| formula | case | theory | remark | infrared intensity per cell for polarization perpendicular to the surface [km/mol] |
|---|---|---|---|---|
| α-cristobalite SiO2(101) with 4.9 single silanols per nm² | band of the Hf-O stretch of OH bonded to Ga and Hf (mixed with the skeletal bend at Ga bonded to two C and two O; one mode per cell) at the reacting site after the step Hf-O-H* + GaMe3 → Hf-O-GaMe2* + CH4 (earlier: HfCl4 binds at O-H and loses Cl as HCl, then H2O replaces the grafted group's Cl with OH, releasing HCl (three times)), 1.6 nm² cell | rev-vdW-DF2 | not checked against measurements; the product may have lower forms | 83 |